DFT results

We ran hybrid DFT (HSE06) on a substitutional Cu impurity at the Mg site in double perovskite MgLa2GeO6 (1 in 4) and found that its theoretical E_LUMO − E_HOMO is 3.079 eV, its net spin magnetisation per cell is 1 μ_B and its max. atomic spin moment ms is 0.793 μ_B.
When a neutral N-site vacancy (site 2 of 7) in YSc5InN7 [No. 160] (42-atom cell) is calculated with hybrid DFT (HSE06), the theoretical E_LUMO − E_HOMO is 0.000 eV.
When a substitutional Ge impurity at the As site in Fr3Cu3As2 [No. 166] (1 in 8) is calculated with hybrid DFT (HSE06), the theoretical E_LUMO − E_HOMO is 0.685 eV, the net spin magnetisation per cell is 1 μ_B and the max. atomic spin moment ms is 0.181 μ_B.
When kesterite Cu2ZnSnSe4 [I-4] is calculated with GAM, the theoretical E_LUMO − E_HOMO is 0.058 eV.
We ran vdW-DF3-opt2 on Sb substituting for Al in Ti4AlN3 [P63/mmc] (16.7% Sb) and found that its theoretical E_LUMO − E_HOMO is 0.000 eV.
When a substitutional Sn impurity at the Sb site in In2AlP2Sb [No. 8] (1 in 5) is calculated with mBJ, the theoretical E_LUMO − E_HOMO is 0.000 eV.
When a substitutional Sn impurity at the Bi site (6-fold site) in pilsenite (Bi4Te3) (1 in 16) is calculated with r²SCAN+rVV10, the theoretical E_LUMO − E_HOMO is 0.000 eV.
When NaMg7C12 [No. 1] (middle pair) is calculated with DFT (r2SCAN), the theoretical E_LUMO − E_HOMO is 0.000 eV.
We ran rev-vdW-DF2 on a substitutional Pd impurity at the Pb site in rock-salt lead(II) selenide [No. 225] (1 in 16) and found that its theoretical E_LUMO − E_HOMO is 0.000 eV.
When Cu substituting for Mn in Mn2Cr3GaS8 [R-3m] (1 in 4) is calculated with WC (remark: doubtful: the moment doesn't fit the electron count, so bands are partly filled on this k-mesh), the theoretical E_LUMO − E_HOMO is 0.000 eV.
We ran HSEsol on KRbU2O6 [Fm-3m] and found that its theoretical E_LUMO − E_HOMO is 3.283 eV and its max. atomic spin moment ms is 0.871 μ_B.
We ran HISS on Hg6ZnSe3Te4 [No. 8] and found that its theoretical E_LUMO − E_HOMO is 0.035 eV.